Computed values

Ti substituting for V in VMo3N4 (space group P-3m1) (1 in 4) was studied in DFT (PBE), where its average DOS within approximately ±0.4 eV of the Fermi level equals 0.413 states/eV per atom.
Within DFT (PBE), the Nb3CN2 (0 0 1) surface (space group Immm) (film thickness 9.4 Å) (remark: doubtful: it includes the strain energy of another functional's geometry) is found to have a specific surface energy of 1.78 J/m^2.
Ge5C3 (space group P-43m) was studied in PET-OMat-S (machine-learned potential), where its Voigt–Reuss–Hill shear modulus equals 88.96 GPa, its VRH Young's modulus equals 215.8 GPa, its elastic modulus C11 equals 215.0 GPa, its elastic modulus C12 equals 80.23 GPa, its elastic modulus C44 equals 107.1 GPa and its highest Gamma-point phonon wavenumber of the calculated cell equals 593.9 cm^-1.
Within PET-OMAD-S (machine-learned potential), the TaNb2N3 (0 1 0) surface (space group Cm) (film thickness 5.9 Å) is found to have a specific surface energy of 2.87 J/m^2.
Pt2GeSi (space group Pmc21) was studied in DFT-LDA, where its lattice parameter a equals 3.647 angstrom, its unit-cell parameter b equals 5.969 angstrom and its lattice parameter c equals 5.615 angstrom.
V_Zr^0 (site 2 of 3) in HfZr5N6 (space group C2/m) (supercell size: 24 atoms) was studied in DFT (PBEsol), where its mean radial shift ⟨Δr⟩ of the defect's first neighbours (negative if inward) equals 0.087 angstrom and its maximum atomic displacement in the host lattice equals 0.090 angstrom.
HfZrSi2O8 (space group I-4) was studied in DFT (PBE), where its volume equals 10.0 Å3/atom.
Within DFT (PBE), a (110)-oriented film of LiPd2Sn (~9 Å thick, outermost Sn replaced by Hf) is found to have an average nearest-neighbor distance of 2.668 angstrom, a thickness between the outermost atoms of 7.192 angstrom and a substituent–host nearest-neighbor distance in the film of 2.625 angstrom.